- TiSnO4 (Cm), Sn vacancy, site 2a at 0.68 0 0.65: r²SCAN with HSE06 band edges (+1/0) thermodynamic transition level above the valence band edge 1.17 eV, donor ionization energy (+1/0) 2.50 eV, acceptor ionization energy (0/-1) 1.29 eV, (0/-1) thermodynamic transition level below the conduction band edge 2.38 eV
- Cu2MgSiTe4 (I-42m, no. 121), iron substituting for magnesium: r²SCAN+rVV10 with HSE06 band edges (remark: further charges may be stable) (+1/0) thermodynamic transition level above the valence band edge 0.07 eV, donor ionization energy (+1/0) 1.50 eV, acceptor ionization energy (0/-1) 1.27 eV, (0/-1) thermodynamic transition level below the conduction band edge 0.29 eV
- La2O7Si2 (P1, no. 1), samarium substituting for lanthanum, 1a position with (x, y, z) = (0.06, 0.53, 0.48): r²SCAN with HSE06 band edges number of unpaired non-4f electrons (q = 0) 0.00, number of unpaired non-4f electrons (q = -1) 1
- Ca4MgN6Si2 (Fddd, no. 70): r²SCAN with HSE06 band edges p-type Fermi-level pinning energy relative to the valence band maximum 0.34 eV, n-type pinning energy below the conduction band minimum 0.42 eV
- (001)-oriented O8ScSe2V surface (P21/c, no. 14), outermost layer O2Se, subsurface O, from the bulk band edges: r2SCAN meta-GGA conduction band minimum below the vacuum level 4.42 eV
- Sr2NF (Fd-3m), self-trapped electron: r2SCAN meta-GGA (remark: no self-trapped carrier was found) trapping energy 0.00 eV
- Bi2O13P4 (C2/c, no. 15), fluorine substituting for oxygen, Wyckoff position 8f (0.11, 0.49, 0.39), at the chemical potential limit most favorable to the defect: r²SCAN with HSE06 band edges (remark: further charges may be stable) formation energy ΔE_f with the Fermi level at the center of the bandgap 0.36 eV
- (010)-oriented SSe2Zn3 surface (Cc, no. 9), outermost layer Zn2Se2, subsurface Zn2SeS, from the bulk band edges: r2SCAN meta-GGA valence band maximum below the vacuum level 6.01 eV
- (110)-oriented NNi8 surface (Fm-3m, no. 225), outermost layer a half-occupied layer of Ni, subsurface Ni4N: r2SCAN meta-GGA mean in-plane tensile surface stress 2.3 N/m
- (100)-oriented CuHfSi2 surface (P4/nmm, no. 129), outermost layer CuHfSi2, subsurface CuHfSi2: r2SCAN meta-GGA work function φ 4.48 eV
- BaN2Si (Cmce, no. 64), native nitrogen interstitial: r²SCAN with HSE06 band edges FWHM at room temperature of the luminescence from electron capture by a centre of charge 0 0.58 eV
- CsCl-type CsI (Pm-3m), (100) surface, ending in half a plane of Cs over I, from the bulk band edges: r²SCAN+rVV10 valence band maximum below the vacuum level 3.71 eV; vs experiment: CsI (Pm-3m): ionisation energy = 6.4 eV (photoemission threshold)
- GePdS3 (C2/m, no. 12), chlorine substituting for sulfur, on the 4i (0.13, 0, 0.97) site: r²SCAN+rVV10 with HSE06 band edges (+1/0) thermodynamic transition level above the valence band edge 1.77 eV, donor ionization energy (+1/0) 0.46 eV, acceptor ionization energy (0/-1) 1.77 eV, (0/-1) thermodynamic transition level below the conduction band edge 0.45 eV
- (110)-oriented chalcopyrite CdP2Sn surface (I-42d, no. 122), outermost layer CdP2Sn, subsurface CdP2Sn: r²SCAN+rVV10 mean in-plane tensile surface stress 0.6 N/m
- β-Ca3N2, nitrogen vacancy: DD-RSH-CAM (remark: further charges may be stable) (+2/+1) thermodynamic transition level above the valence band edge 1.00 eV, (+2/+1) thermodynamic transition level below the conduction band edge 1.02 eV, (+1/0) thermodynamic transition level above the valence band edge 2.00 eV, donor ionization energy (+1/0) 0.02 eV
- (100)-oriented N6Ti4Y surface (Cmcm, no. 63), outermost layer N6Ti4Y, subsurface N6Ti4Y: r2SCAN meta-GGA specific surface energy 2.41 J m⁻²